DFT results

ordered Ga0.5Al0.5N in No. 166 (same cell size and shape as InAlN2) was studied in revPBE, where its mean electron effective mass equals 0.28 m_e. Within PBEsol, TiSiC2 in No. 115 is found to have a mean electron effective mass of 0.50 m_e.